Computed values

CuAu₂ (space group I4/mmm, no. 139), (001)-oriented surface, film thickness 5.7 Å
functional: SevenNet-0 (machine-learned potential)
surface energy: 0.8 J/m2

Ag8Cu (space group C2/m), (100) surface, 8.7 Å film
functional: SevenNet-0 (machine-learned potential)
surface energy: 0.9 J/m2

InAuZr (space group F-43m, no. 216), (110)-oriented surface, film thickness 20.4 Å
functional: PET-MAD-S 1.6 (machine-learned potential)
surface energy: 1.6 J/m2

AgFeSc₂ (space group P4/mmm, no. 123), (110)-oriented surface, film thickness 4.4 Å
functional: WC
remark: doubtful: it includes the strain energy of another functional's geometry
surface energy: 1.5 J/m2

MgLaPd2 (space group R-3m), (11-20) surface, 9.0 Å film
functional: SevenNet-0 (machine-learned potential)
surface energy: 0.8 J/m2

PtIr₃ (space group I4/mmm, no. 139), (100)-oriented surface, film thickness 7.7 Å
functional: PBEsol
surface energy: 3.0 J/m2

ordered Zr₀.₅Ti₁.₅N (space group Amm2, no. 38), (010)-oriented surface, film thickness 10.4 Å
functional: HSE06
remark: doubtful: it includes the strain energy of another functional's geometry
surface energy: 2.2 J/m2

lanthanum monogermanide (LaGe) (space group Cmcm, no. 63), (100)-oriented surface, film thickness 6.8 Å
functional: PBEsol
surface energy: 1.3 J/m2

ZnTl₂F₄ (space group I4/mmm, no. 139), (001)-oriented surface, film thickness 13.8 Å
functional: PET-MAD-S 1.6 (machine-learned potential)
surface energy: 0.1 J/m2

WNbO₄ (space group I4₁md, no. 109), (110)-oriented surface, film thickness 4.9 Å
functional: PBEsol
surface energy: 1.4 J/m2

ZnAu₃Y₄ (space group P4/mmm, no. 123), (110)-oriented surface, film thickness 10.1 Å
functional: HSE06
remark: doubtful: it includes the strain energy of another functional's geometry
surface energy: 1.1 J/m2

LiC₂HO₂ (space group P-1, no. 2), (010)-oriented surface, film thickness 9.4 Å
functional: r2SCAN+rVV10
remark: doubtful: it includes the strain energy of another functional's geometry
surface energy: 0.4 J/m2

AlNiLaMg (space group Cmc2₁, no. 36), (110)-oriented surface, film thickness 7.9 Å
functional: HSE06
remark: doubtful: it includes the strain energy of another functional's geometry
surface energy: 1.3 J/m2

MAX-phase GaMo₂C, (10-10)-oriented surface, film thickness 7.9 Å
functional: r2SCAN
surface energy: 2.7 J/m2

Zr2Pd2Au (space group Cmcm), (001) surface, 4.9 Å film
functional: BEEF-vdW
remark: doubtful: it includes the strain energy of another functional's geometry
surface energy: 1.4 J/m2

AlCo₂Si (space group Fm-3m, no. 225), (110)-oriented surface, film thickness 5.9 Å
functional: r2SCAN
remark: doubtful
surface energy: 2.0 J/m2